DFT results

* Nb5V (space group C2/m), (110) surface, 6.1 Å film: LDA (remark: doubtful: it includes the strain energy of another functional's geometry) surface energy per unit area 2.89 J m-2
* LaIrAl2 (space group Cmcm), (001) surface, 14.6 Å film: PBEsol surface energy per unit area 1.48 J m-2
* Ir$_{5}$Pt (space group Cmmm, orthorhombic), (100) face, 3.8 Å film: SevenNet-0 (machine-learned potential) surface energy per unit area 1.84 J m-2
* Mn$_{3}$Co (space group P6$_{3}$/mmc, hexagonal), (0001) face, 5.8 Å film: PET-OMat-S (machine-learned potential) surface energy per unit area 2.66 J m-2
* CdHgS2 (space group I-42d), (110) surface, 8.3 Å film: HSE06 surface energy per unit area 0.29 J m-2
* BaMgO$_{2}$ (space group Pnma, orthorhombic), (010) face, 6.9 Å film: HISS (remark: doubtful: it includes the strain energy of another functional's geometry) surface energy per unit area 0.82 J m-2
* Zr$_{5}$In (space group Cmmm, orthorhombic), (010) face, 20.4 Å film: LDA (remark: doubtful: it includes the strain energy of another functional's geometry) surface energy per unit area 1.91 J m-2
* InGaAsSb (space group P222$_{1}$, orthorhombic), (110) face, 17.3 Å film: optPBE-vdW (remark: doubtful: it includes the strain energy of another functional's geometry) surface energy per unit area 0.48 J m-2